{"formula": "CsAgHBr₃", "sg": "C2/m", "xc": "r2SCAN+rVV10", "electron effective mass at 6° from the c axis [mₑ]": 0.44, "electron mass parallel to the b-axis [mₑ]": 0.62, "me* (6° from a*) [mₑ]": 0.74}
{"formula": "PbDyAgCl₆", "sg": "P3̄1c", "xc": "r2SCAN+rVV10", "mn* parallel to the (001) plane [mₑ]": 1.1, "electron m* (∥ c) [mₑ]": 0.74}